Compound & Symmetry & Theory & Density of states within about 0.2 eV of the Fermi energy [states/eV per atom] \\
\hline
W1 Zr2 & No. 65 & WC & 1.325 \\